DFT results

Compound; Symmetry; System; Functional; Remark; Result
amorphous InGaZnO_x (In/Ga/Zn molar ratio 1/1/4); -; O atom (bonded to 3 Zn at 1.94 to 1.95 Å), non-defective cell, melt-quench realization 6; LAK on r2SCAN geometries; "such values missed their lab check; a learned potential made the glass; the sign means little, as η is near 1"; ¹⁷O C_Q -2.00 MHz
In-Ga-O in the amorphous phase (In:Ga at. ratio 1:2); -; "O atom (bonded to 3 Ga; 2.67 Å from the defect) at interstitial H (charge -1; as H on metal; nearest metals Ga at 1.5 Å, Ga at 2.5 Å, Ga at 3.0 Å, Ga at 3.1 Å and Ga at 3.3 Å)"; LAK on r2SCAN geometries; "such values missed their lab check; a learned potential made the glass; usually not the lowest form at this charge"; ¹⁷O C_Q 5.14 MHz
dimerized Si(100) (2×1) with a monolayer of Br, one on each dimer atom; -; "In atom (in C2H6In; bonded to 2 C, and to Br of the surface) of reacted InMe3 (split into C2H6BrIn (with Br from the slab, with no bond to the surface) and CH3 (on Si)), at a coverage of 0.85/nm²"; PBEsol ΔSCF on r2SCAN+rVV10 geometries; "its lab check passed, but had no case like this; its calibration, in a metal, may not carry over; other products may be lower"; binding energy Eb of the indium 3d5/2 level with respect to the vacuum level of the surface without adsorbates (calibrated to one measured line) 449.79 eV
W on Ga's site with added H near the interface of amorphous SiO2 on β-Ga2O3(-201); -; depth 2.6 Å in β-Ga2O3 (from interface 1); r2SCAN meta-GGA; "one site in one model; one charge is only metastable; includes a wider rearrangement of the stack; its depth differs with its charge; not checked against measurements"; Fermi-level position of the +1/0 charge-state crossover above the β-Ga2O3 VBM 3.28 eV
In-Zn-O in the amorphous phase (In:Zn at. ratio 1:2); -; "O atom (neighbours In at 2.05 Å (which has 4 O), In at 2.20 Å (6 O), In at 2.45 Å (6 O), In at 2.49 Å (6 O); 2.19 Å from the defect) at an O vacancy (charge +2; the missing O was bonded to 2 In and 2 Zn; nearest metals In at 2.2 Å, Zn at 2.2 Å, In at 2.3 Å, Zn at 2.8 Å and Zn at 3.4 Å)"; HSE06 ΔSCF on r2SCAN geometries; "not checked against measurements; a learned potential made the glass; without the cell's charged background, about 0.2 eV higher per unit of positive charge"; O 1s core-level binding energy shift relative to the O average in the defect-free film 0.28 eV
splitting of an AlH adsorbate into aluminum and hydrogen adatoms on the Ni2Al3(10-11) face terminated by its aluminum layer; -; -; harmonic transition-state theory on rev-vdW-DF2; this method missed its lab check on barriers; "log10(kf/s⁻¹) at 200 °C 8.2; log10(kf/s⁻¹) at 300 °C 9.0; log10(kf/s⁻¹) at 400 °C 9.6; log10 kb (s⁻¹ per site, unit coverages) at 300 °C 7.2"
amorphous Ga-Zn oxide (Ga:Zn = 1:1); -; O atom (neighbours Ga at 1.84 Å (which has 4 O), Ga at 1.87 Å (4 O), Zn at 1.95 Å (4 O)), defect-free, quenched sample 2, 1 eV broadening, energy scale calibrated to ZnO's measured peak; LAK with a full core hole on r2SCAN geometries; "such values missed their lab check; a learned potential made the glass"; "O K-edge XANES onset energy at σ = 0.25 Mb 532.93 eV; center of mass of the O K-edge XAS spectrum between 528 and 548 eV 538.60 eV; O K-edge NEXAFS peak position (1st of 2) 534.5 eV; energy of the 2nd of 2 maxima in the oxygen K-edge X-ray absorption spectrum 536.9 eV"
dangling bond of Ge3≡Ge• type near the Ge(001)/Al2O3 interface; -; 0.7 Å into the Ge from interface 1, the upper (001) face of Ge against Al2O3, total charge 0, reaction: Ge-H + H′2 → Ge-H′ + HH′; RPBE; "one path at one site in one model; an end point may not be fully relaxed; not checked against measurements"; product-state energy referenced to the isolated neutral passivated defect and gaseous H2 0.45 eV
fluorinated monoclinic HfO2(-111), with 18.3 F per nm²; -; Mo atom (bonded to O and 4 Cl, and to F of the surface) of intact adsorbed MoOCl4, coverage 0.76 per nm²; r2SCAN ΔSCF on r2SCAN+rVV10 geometries; "its lab check passed, but had no case like this; the surface is metastable, as it has a lower form; its calibration, in a metal, may not carry over; functionals disagree widely; less sure for a transition metal in a compound"; binding energy Eb of the molybdenum 3d5/2 level with respect to the vacuum level of the surface without adsorbates (calibrated to one measured line) 239.12 eV
CH3 adsorbed on Mo(110) precovered with 2.3 (EtCp) per nm²; -; 1.75 nm² cell; rev-vdW-DF2; -; "Bader charge on the adsorbate (net) -0.54 e; adsorption-induced work function shift Δφ 0.00 eV; maximum harmonic vibrational wavenumber of the adsorbate 2848 cm⁻¹"
V_Ge near the SiO2/Si0.75Ge0.25(110) interface with Si0.75Ge0.25 coherently strained to Si; -; 2.9 Å deep in Si0.75Ge0.25 from interface 1, site coordinated by 1 Ge and 3 Si; HSE06 hybrid DFT; "one site in one model; a nearby site is lower; a lower state of another sort isn't counted; not converged with the cell's size; this method missed its lab check"; effective electron correlation energy, U_eff, of the defect in charge state 0 0.73 eV
clean Ta(110); -; ordered monolayer of the amine C10H6F17N (R-NH2 → RNH2*, R = 1H,1H,2H,2H-perfluorodecyl), coverage 2.61 molecules nm⁻², 1 per surface cell; optB88-vdW on rev-vdW-DF2 geometries; not checked against measurements; energy of reaction per attached molecule starting from the unfunctionalised substrate and the gas (negative if downhill) -2.23 eV
luzonite Ga3AlAs4; -; Ga-site Ba, atomically ordered alloy; r2SCAN with HSE06 band edges; "such peaks were too low in GaN; this method missed its lab check on levels"; luminescence peak if a centre of charge 0 captures an electron radiatively 0.67 eV
otherwise clean GaAs(110); -; reaction H* + H* → H2(g) (recombinative desorption) at two bonded surface atoms (Ga-H and Bi-H), 1.35 nm² cell; ωB97M-V//r2SCAN+rVV10; r2SCAN+rVV10 missed its lab check on barriers; "forward activation energy 0.95 eV; reverse activation energy from the adsorbed products 1.45 eV"
Pt2Al3; P-3m1; freestanding [0001]-oriented nanowire, 0.62 nm in diameter,, 10 atoms per unit cell, composition Al6Pt4; PBEsol + non-self-consistent spin-orbit coupling on rescaled r2SCAN geometries; -; broadened density of states at the Fermi level (EF in the band gap) 0.0330 states/(eV atom)
bare Ag(111); -; ordered monolayer of the sulfonic acid C6H6O3S (R-SO3H → RSO3* + ½ H2, R = phenyl), 3.47 molecules per nm², 1 per cell; optB88-vdW on rev-vdW-DF2 geometries; not checked against measurements; energy of reaction per attached molecule starting from the unfunctionalised substrate and the gas (negative if downhill) -1.26 eV